First-principles data

1. manganese thiophosphate, nanosheet: WC (remark: not the ground state) magnetization M 0.92 μB/atom